CCHCH$_2$CCCHCHC(a) → CCH$_2$CHC(a) + CCHCHC(a) on Ru(0001) precovered with 2.0 × 10¹⁴ CN/cm² (1.02 nm² cell) was studied in harmonic transition-state theory on optB88-vdW//rev-vdW-DF2 (remark: the same calculation in rev-vdW-DF2 missed its lab check on clean surfaces' barriers; close to its periodic image, so may depend on the cell's size), where its log10 of the forward rate constant in s⁻¹ (200 °C) equals 4.1, its log10 of the forward rate constant in s⁻¹ (300 °C) equals 5.7, its log10 of the forward rate constant in s⁻¹ (400 °C) equals 6.8 and its log10 of the backward rate constant in s⁻¹ (300 °C, per site at unit coverages) equals 1.6.
Within harmonic transition-state theory on r2SCAN+rVV10//rev-vdW-DF2, the reaction BH2Cl* → BH2* + Cl* on Mo(110) (remark: the same calculation in rev-vdW-DF2 missed its lab check on barriers; the saddle has no imaginary mode on a rigid slab) is found to have a log10 of the forward rate constant in s⁻¹ (200 °C) of 11.6, a log10 of the forward rate constant in s⁻¹ (300 °C) of 11.8, a log10 of the forward rate constant in s⁻¹ (400 °C) of 12.0, a log10 of the backward rate constant in s⁻¹ (300 °C, per site at unit coverages) of 1.9 and a log10 of the reaction probability per collision from the gas (300 °C) of 0.0.